[HSE06 ΔSCF on r2SCAN geometries] monoclinic ZrO2 [P21/c], Ge on Zr's site next to a vacancy of O, charge 0, on the O site with 3 Zr at 2.05 to 2.16 Å, atom: Zr with 6 O at 2.02 to 2.17 Å, 2.2 Å from the defect (remark: such values missed their lab check, which had only other elements): EB(Zr 3d) − EB(Zr 3d, perfect crystal) = 0.26 eV
[r2SCAN+rVV10] β-Si₃N₄(0001), surface coverage 6.0 NH₂ nm⁻² and 6.0 NH nm⁻², reaction N-H* + SiMe3(NHSiMe3) → N-SiMe3* + SiMe3(NH2) (first ligand exchange), in-plane supercell area 1.50 nm²: change in activation energy on including ZPE, with the adsorbed state as the initial state = -0.03 eV, ZPE correction to the transition state energy, referenced to the separated reactants = 0.01 eV, zero-point energy correction to the adsorption energy before reaction = 0.03 eV, zero-point vibrational contribution to the energy of reaction, from isolated reactants to isolated products = 0.01 eV
[HSE06] hexagonal BN, Crᵢ defect, chemical potentials referenced to the elemental phases (remark: a lower state may be missing; a hybrid suits this metal reservoir poorly; not checked against measurements): formation energy with the Fermi level at midgap = 3.31 eV, lowest-formation-energy charge state at midgap = 1 e, energy of formation for net charge +2 with the electron chemical potential at the VBM = -0.94 eV, energy of formation for net charge +1 with the electron chemical potential at the VBM = 0.55 eV, energy of formation for net charge 0 with the electron chemical potential at the VBM = 4.42 eV, energy of formation for net charge -1 with the electron chemical potential at the VBM = 9.82 eV
[r2SCAN+rVV10] (OH + H)/Si₀.₅Ge₀.₅(100) (one Si–OH and one Ge–H per dimer, alternate sides of the row), etch step (*Ge)(*GeH)(*Si)Si(OH) + H2O(g) + H2O(g) → (*GeH)(*Si)Si(OH)2 + *GeH + H2O(g) (H2O breaking the Si-Ge back bond, with a second H2O as the proton's relay), reacting Si initially bonded to O (1.66 Å), Si (2.36 Å), Ge (2.39 Å) and Ge (2.47 Å), breaking the 2.39 Å bond, cell area 1.22 nm² (remark: one random arrangement of the alloy): lower limit for the imaginary reaction-coordinate frequency of the activated complex = 718 cm^-1